{"formula": "hafnium interstitial in amorphous Ta4N5", "case": "relaxed from the largest voids, mean over sites", "xc": "r²SCAN", "remark": "not checked against measurements; a learned potential made the glass; the glass settled further at some sites", "solution energy (against bulk Hf) [eV]": -1.31}
{"formula": "gaseous Bi(NHMe)3", "xc": "PBE0-D3(BJ)", "dipole moment [D]": 1.23, "HOMO energy [eV]": -6.02, "computed HOMO-LUMO gap [eV]": 5.36, "zero-point energy [kJ/mol]": 422.2, "standard entropy at 298 K [J/(mol K)]": 456, "harmonic wavenumber of the strongest infrared band [cm-1]": 2975}